DFT results

formula, space group, case, theory, result
ordered GaP₀.₅Sb₀.₅, R3m, -, GGA-PBEsol, density of states N(E) averaged over approximately EF ± 0.2 eV 0.041 states/eV per atom
ScTaB₄, P6/mmm, cell parameters taken from ScVB₄, r2SCAN+SOC, density of states N(E) averaged over approximately EF ± 0.2 eV 0.136 states/eV per atom
HfTaB₄, Pmmm, cell parameters taken from HfZrB₄, r²SCAN, density of states N(E) averaged over approximately EF ± 0.2 eV 0.249 states/eV per atom; free-carrier plasma energy averaged over all directions 6.488 eV; direction-averaged resistivity scaling figure of merit (ρ0λ) 9.929 10⁻¹⁶ Ω m²
In₂AlAs₂N, Imm2, -, GGA-PBEsol, density of states N(E) averaged over approximately EF ± 0.2 eV 0.091 states/eV per atom; Hill shear modulus 30.01 GPa; modulus of elasticity (Hill average) 80.05 GPa; Poisson's ratio (Hill) 0.334; empirical Vickers hardness estimate 4.531 GPa; polycrystalline longitudinal sound velocity 4.660 km s⁻¹
Zr₂RuZn, P4/mmm, cell parameters taken from Ti₂RuZn, LDA, density of states N(E) averaged over approximately EF ± 0.2 eV 0.460 states/eV per atom; average vF 4.013 10⁵ m/s
V₃PtN, Pm-3m, -, HSE06, density of states N(E) averaged over approximately EF ± 0.2 eV 0.662 states/eV per atom
Au (gold), Fm-3m, "(111) plane strained biaxially by +3%, remaining dimensions unchanged", HSE06, density of states N(E) averaged over approximately EF ± 0.2 eV 0.243 states/eV per atom; average vF 16.09 10⁵ m/s; total energy per atom referenced to zero strain 27.50 meV per atom; mean in-plane stress σ∥ (positive = tensile) 7.417 GPa
ZrPtGa, P63/mmc, -, r2SCAN+SOC, density of states N(E) averaged over approximately EF ± 0.2 eV 0.570 states/eV per atom